Simulation summary

| Formula | Method | Remark | Result |
|---|---|---|---|
| VSi₂ contact on Si(110), with interfacial Ga | r2SCAN meta-GGA | - | specific interfacial energy 1.58 J/m² |
| film of Lu₀.₉Si₀.₁O₁.₅₅ on GaN | r2SCAN meta-GGA | a learned potential made the glass | density of the dielectric 8.596 g/cm3; insulator ε∞ 3.506 |
| VNi₂ contact on β-Ga₂O₃(001) | r2SCAN meta-GGA | - | specific interfacial energy 1.47 J/m² |
| PbHfO₃–SrSnO₃ heterointerface on a (001) PrScO₃ substrate | a dielectric-dependent hybrid + SOC | this method failed a lab check: barrier for electrons | CBO (SrSnO₃ relative to PbHfO₃) -0.508 eV |